Calculated properties

Formula  Space group  Method  Remark  Result
MgZn$_{3}$Se$_{4}$  P-43m  DFT (PBEsol)  -  ⟨ε$_{∞}$⟩ 6.649; mean long-wavelength refractive index 2.579; birefringence (n$_{e}$ − n$_{o}$) 0.000
TaAsO5  P4/nmm  DFT (PBE)  -  ⟨ε$_{∞}$⟩ 4.388
Ag$_{4}$Br$_{3}$Cl  P-43m  DFT (r2SCAN)  -  ⟨ε$_{∞}$⟩ 3.874; mean long-wavelength refractive index 1.968; birefringence (n$_{e}$ − n$_{o}$) 0.000
CaSeO4  I41/a  DFT (PBE)  -  ⟨ε$_{∞}$⟩ 3.312; mean long-wavelength refractive index 1.820; birefringence (n$_{e}$ − n$_{o}$) -0.030
YI$_{3}$  R-3  PBE+D3(BJ)  -  ⟨ε$_{∞}$⟩ 4.579; mean long-wavelength refractive index 2.140; birefringence (n$_{e}$ − n$_{o}$) -0.116
CsKTl$_{2}$O$_{2}$  P-1  DFT (PBEsol)  -  ⟨ε$_{∞}$⟩ 5.154; mean long-wavelength refractive index 2.270
GaBN$_{2}$  P3m1  DFT (PBEsol)  -  ⟨ε$_{∞}$⟩ 5.460; mean long-wavelength refractive index 2.337; birefringence (n$_{e}$ − n$_{o}$) 0.085
TiGe2O6  C222  DFT (PBE)  -  ⟨ε$_{∞}$⟩ 2.973
InAlSeTe  Pm  PBE+D3(BJ)  doubtful  ⟨ε$_{∞}$⟩ 8.634; mean long-wavelength refractive index 2.938
Be$_{2}$BrCl$_{3}$  Cm  PBE+D3(BJ)  -  ⟨ε$_{∞}$⟩ 2.752; mean long-wavelength refractive index 1.659
Sn2SiGeO8  Immm  DFT (LDA)  -  ⟨ε$_{∞}$⟩ 4.212
Ga$_{6}$PAs$_{5}$  P3m1  DFT (PBEsol)  doubtful  ⟨ε$_{∞}$⟩ 14.17; mean long-wavelength refractive index 3.764